Simulation summary

Formula & Symmetry & Case & Method & Remark & Result \\
\hline
bare Ru(0001) surface & - & loss peak (mostly the umbrella of CH3 bonded to three Ru) in the infrared difference spectrum (after less before, reacting groups only, field normal to the surface, 20 cm-1 line width) of the step Me* → CH2* + H* (earlier: Me is adsorbed alone), 1.0 nm² cell & r2SCAN+rVV10 & not checked against measurements; the product may have lower forms & infrared intensity lost (per cell, as that of one line of the same height) 19 km/mol \\
amorphous InZnO_x (In/Zn = 1/5) & - & O atom (bonded to 4 Zn; 2.69 Å from the defect) at an O vacancy (charge +2; the missing O was bonded to 4 Zn; nearest metals Zn at 1.9 Å, Zn at 2.0 Å, Zn at 2.1 Å, Zn at 2.9 Å and Zn at 3.3 Å) & r2SCAN meta-GGA & not checked against measurements; a learned potential made the glass; without the cell's charged background, about 0.2 eV higher per unit of positive charge; with the core hole its sign may differ & initial-state O 1s binding-energy shift (relative to its element's mean in the defect-free film) 0.54 eV; initial-state O 1s binding-energy shift (relative to the same atom without the defect) 0.18 eV \\
dissociation of I from adsorbed SiI3OC(CH3)(CHC(CH3)(O)), leaving SiI2OC(CH3)(CHC(CH3)(O))* with I* also adsorbed, on the Co/Si-terminated (110) facet of CoSi2 & - & - & rev-vdW-DF2 & not checked against measurements; a lower, chelated state may have been missed & reaction energy (each species adsorbed separately) -1.48 eV \\
intermetallic NiAl & Pm-3m & vacancy-assisted vanadium migration, on Al's site, paired with a vacancy of Al & RPBE on r2SCAN geometries & the same calculation in r2SCAN missed its lab check & activation energy of diffusion at a fixed vacancy concentration 1.90 eV \\
hafnon (HfSiO4) & - & interstitial sulfur diffusion, path: the lowest for long-range travel along one line, charge +2 & HSE06 hybrid DFT & not checked against measurements & migration barrier 1.65 eV; migration volume (positive if pressure raises the barrier) 3.2 Å³; slope of the migration barrier with tensile biaxial strain in the (001) plane -199 meV/%; slope of the migration barrier with tensile strain under uniaxial stress along [100] (minimum over orientations) -104 meV/%; slope of the migration barrier with tensile strain under uniaxial stress along [100] (maximum over orientations) -86 meV/% \\
vacant Si site near the boundary between Si2N2O and a Si(001) substrate & - & 9.0 Å into the Si from interface 2, at a site bonded to 4 Si & r2SCAN meta-GGA & one site in one model; one charge is only metastable; a nearby site is lower; a lower state of another sort isn't counted; the same calculation in HSE06 missed its lab check & transition level above valence band of Si (+2/+1) -0.21 eV \\
vacant oxygen site near the boundary between the Al2O3 overlayer and arsenic-terminated GaAs(001) & - & 2.2 Å into the amorphous Al2O3 from interface 1, the upper As-terminated (001) face of GaAs against Al2O3, at a site bonded to 4 Al & HISS & one site in one model; a metastable level in HSE06; a nearby site is lower; a lower state of another sort isn't counted; includes a wider rearrangement of the stack; not converged with the cell's size; a lower structure may be missing; the same calculation in HSE06 missed its lab check & transition level above valence band of GaAs (+2/+1) 0.38 eV \\
interstitial C near the interface of nitrided SiO2 on the polar faces of 4H-SiC & - & 0.6 Å into the amorphous SiO2 from interface 2, the C face, (000-1), of 4H-SiC against nitrided SiO2, bonded to 2 C at charge +2, bonded to 1 C + 3 Si at charge -2 & HSE06 hybrid DFT & one site in one model; includes a wider rearrangement of the stack; its rebonding leaves an atom further out short of a bond; the defect moves or rebonds away from this site; not converged with the cell's size; this method missed its lab check & transition level above valence band of 4H-SiC (+1/0) 1.36 eV; transition level below conduction band of 4H-SiC (+1/0) 1.77 eV; transition level above valence band of amorphous SiO2 (+1/0) 3.64 eV; transition level below conduction band of amorphous SiO2 (+1/0) 3.83 eV \\
aqueous conversion of Ta(C2H3O2)2(OH)3 and H2O into the TaO(C2H3O2)2(OH)2(H2O)⁻ anion and H⁺ & - & ligand, in any protonation state: acetate & ωB97M-V/SMD//B3LYP-D4 with 12 explicit outer waters & this method missed its lab check; the method's mean absolute error on like measurements is 1.6 log units & pKa at 25 °C 2.0; standard Gibbs energy of reaction at 25 °C 11.4 kJ/mol \\
undercoordinated Si atom with a dangling bond and bonds to one O and two Si near the dielectric-semiconductor interface in model 2 of the HfO2/SiO2/Si(001) stack & - & 0.5 Å into the Si from interface 1, the upper (001) face of Si against SiO2, total charge 0, reaction: Si• + HF → Si-F + H & LC-ωPBE & one path at one site in one model; an end point may not be fully relaxed; not checked against measurements & reaction energy from separated reactants to separated products -0.44 eV \\
AbC BaC-stacked antiparallel heterobilayer of MgCl2 on ZrS2 & - & sites lettered from the bottom, anions in capitals, strained to a common lattice & r2SCAN+rVV10 & not checked against measurements & valence band maximum relative to the vacuum above (at Γ) -6.694 eV; share of the valence band maximum on layer 1 from the bottom 100 %; share of the valence band maximum on layer 2 from the bottom 0.00 %; conduction band minimum relative to the vacuum above (at M) -5.244 eV; share of the conduction band minimum on layer 1 from the bottom 100 %; share of the conduction band minimum on layer 2 from the bottom 0.00 % \\
zincblende GaAs & - & defect pair of boron on the gallium site and an arsenic antisite on the gallium site, charge +1, spin 1/2, about Cs symmetry, nucleus: Ga with 4 As at 2.45 to 2.46 Å, 10.52 Å from the atom with the most spin & HSE06 hybrid DFT & the isotropic part lacks core polarization & isotropic ⁶⁹Ga hyperfine coupling a 47.0 MHz; axial ⁶⁹Ga hyperfine coupling b (A∥ = a + 2b) 2.00 MHz \\